Calculations on Nb$_{3}$S (niobium sulfide) [Pm-3n] with M06-SX yield a density of states within about 0.4 eV of the Fermi level of 0.351 states/eV per atom.

Calculations on CaAu$_{2}$SiGe [Fmm2] with LDA yield a density of states within about 0.4 eV of the Fermi level of 0.298 states/eV per atom.

Calculations on B$_\text{i}^{×}$ in Hf$_{2}$ZrAgN (hafnium zirconium silver nitride) [P4/mmm] (30-atom cell) with HSE06 yield a density of states within about 0.4 eV of the Fermi level of 0.335 states/eV per atom.

Calculations on Nb substituting for Hf in Hf2Zr7 [P-62m] (1 in 6) with optPBE-vdW yield a density of states within about 0.4 eV of the Fermi level of 1.226 states/eV per atom.

With r2SCAN, we obtain for V$_\text{N}^{×}$ in Ti$_{2}$PdN (titanium palladium nitride) [R-3m] (28-atom cell) (remark: doubtful: the average over energy may be far from the value at the Fermi level itself, and can even change the other way) a density of states within about 0.4 eV of the Fermi level of 0.714 states/eV per atom.

Calculations on a neutral H interstitial in NiAuTe4 [P2/m] (24-atom cell) with r²SCAN+rVV10 yield a density of states within about 0.4 eV of the Fermi level of 0.475 states/eV per atom.

With SG4, we obtain for Ag$_\text{Al}$ in fluorite-type gold dialuminide (1 in 32) (remark: doubtful) a density of states within about 0.4 eV of the Fermi level of 0.339 states/eV per atom.

Calculations on As$_\text{Si}$ in NpCo$_{2}$Si$_{2}$ (neptunium cobalt silicide) [I4/mmm] (1 in 10) with vdW-DF2 (remark: not the ground state) yield a density of states within about 0.4 eV of the Fermi level of 1.232 states/eV per atom, a spin polarisation near the Fermi level of 48.28 %, a net spin moment of the cell of 19.25 μB and a largest spin moment on one atom of 3.389 μB.

Calculations on VCr$_{4}$Al intermetallic [F-43m] with HSE06 yield a density of states within about 0.4 eV of the Fermi level of 0.339 states/eV per atom.

Calculations on a neutral H interstitial in ScCu3Ga2 [P63/mmc] (36-atom cell) with LDA yield a density of states within about 0.4 eV of the Fermi level of 0.354 states/eV per atom.

With r²SCAN+D3(BJ)-ATM, we obtain for La4Pt [I4/m] (remark: doubtful: the average over energy may be far from the value at the Fermi level itself, and can even change the other way) a density of states within about 0.4 eV of the Fermi level of 1.193 states/eV per atom.

With HISS, we obtain for V$_\text{Zr}^{×}$ (site 2 of 2) in Zr$_{3}$Ta$_{5}$C$_{8}$ (zirconium tantalum carbide) [C2/m] (48-atom cell) a density of states within about 0.4 eV of the Fermi level of 0.197 states/eV per atom.

With PBEsol, we obtain for Sn$_\text{P}^{×}$ in Sr$_{4}$SnP (strontium tin phosphide) [P4/mmm] (24-atom cell) a density of states within about 0.4 eV of the Fermi level of 0.398 states/eV per atom.

Calculations on Ge$_\text{Ga}$ (site 2 of 3) in Sr$_{2}$PdZn$_{3}$Ga$_{4}$ intermetallic [C222] (1 in 12) with OFR2 yield a density of states within about 0.4 eV of the Fermi level of 0.416 states/eV per atom.

Calculations on Ge$_\text{Al}$ (5-fold site) in LaAl$_{3}$Si (lanthanum aluminum silicide) [I4mm] (1 in 15) with LAK yield a density of states within about 0.4 eV of the Fermi level of 0.398 states/eV per atom.

With r2SCAN, we obtain for O$_\text{i}^{×}$ in La$_{3}$Pt$_{2}$Zn$_{4}$ intermetallic [C2/m] (27-atom cell) a density of states within about 0.4 eV of the Fermi level of 0.619 states/eV per atom.